Calculated properties

At the r2SCAN meta-GGA level, In3GaN4 in #8 shows an energy separation between the two highest valence bands of 0.01 eV.
According to r2SCAN+rVV10, Ge3TeSe2 in P3m1 has an energy separation between the two highest valence bands of 0.49 eV.